First-principles data

r2SCAN+rVV10 predicts that a Rh_As center in monoclinic arsenic telluride (on the 4i site with 6 Te neighbours at a mean 2.87 Å) has a nearest-neighbor Rh-Te distance (charge state 0) of 2.62 Å and a distance of the Rh atom from the lattice site, charge 0 of 0.15 Å.